Computed values

formula & symmetry & system & method & remark & ionization energy [eV] \\
\hline
InAl3As2Sb2(11-20) & R3m & 10.6 Å film & r²SCAN & - & 5.17 \\
UOS(100) & P4/nmm & 3.7 Å film & HSE & - & 5.85 \\
In4GaP4Sb & Imm2 & (010) surface, 4.2 Å film & HISS+SOC & - & 5.14 \\
Bi2S2Se & R-3m & 2D slab, 1 layer & rVV10 & - & 6.57 \\
YHOS(010) & P21/m & 9.7 Å film & HSE & - & 5.55 \\
Zr3TiO8(100) & Cmmm & 10.1 Å film & SG4 & - & 6.90 \\
Pb2HgS2I2(010) & C2/m & 11.1 Å film & r²SCAN & - & 5.98 \\
C3N2H4I & C2/m & 2D slab, 1 layer & rVV10 & - & 5.54 \\
LiYI4 & P2/m & 2D slab, 2 layers & HSE06+D3 & - & 7.01 \\
LiGeBiTe3(11-20) & P3m1 & 6.4 Å film & r²SCAN & - & 4.95 \\
InP & - & (100) surface slab, about 14 Å thick, with As for the outermost P & r²SCAN & - & 5.15 \\
BiSeBr & - & 2D slab & r²SCAN & doubtful & 6.46 \\
Hf4ZrS4Se6 & Cm & 2D slab, 2 layers & mTASK & - & 6.18 \\
MgCd2ZnSe4(11-20) & P3m1 & 10.5 Å film & HISS & - & 6.74 \\
Tl2HSBr & P21/m & (100) surface, 18.0 Å film & HSEsol & - & 5.39 \\
RbKSe5(010) & Cm & 16.8 Å film & r2SCAN+D3(BJ) & - & 4.55 \\
HgZnS2(010) & Pna21 & 11.9 Å film & HSE & - & 6.48 \\
Ga6Te3SeS2 & Cm & 2D slab, 2 layers & LDA & doubtful & 5.29 \\
Cs2Cd2OSe2(010) & C2/m & 4.3 Å film & HISS+SOC & - & 3.72 \\
GaO(010) & Immm & 6.0 Å film & r²SCAN & - & 5.52 \\
Ca2BiF(001) & P21/c & 13.8 Å film & r²SCAN & - & 3.49 \\
InGaAlP3(110) & Cmc21 & 3.9 Å film & GGA-PBEsol & - & 5.75 \\
CaBi2O6 & P-31m & (11-20) surface, 11.1 Å film & GGA-PBEsol & - & 7.17 \\
PbClI & P3m1 & 2D slab, 3 layers & rev-vdW-DF2 & doubtful & 6.40 \\
Pb2SSe & P4/nmm & (100) surface, 13.0 Å film & HSE & - & 4.84 \\
β-Ni2P2O7(110) & - & 14.9 Å film & HSE & not the ground state & 8.18 \\
K2NaRhF6(110) & Fm-3m & 5.9 Å film & HISS & - & 7.50 \\
Mg2MnI6 & P-31m & sheet, 1 layer & SCAN+rVV10 & - & 6.27 \\
Hf2PtS3Se3 & - & 2D slab & GGA-PBEsol & - & 5.54 \\
ZnGaAsS(11-20) & R3m & 9.8 Å film & GGA-PBEsol & - & 5.39 \\
KInS(001) & Cmcm & 15.0 Å film & LDA & - & 3.92 \\
RbBr2Cl & Cm & (010) surface, 10.2 Å film & HSE & - & 7.11 \\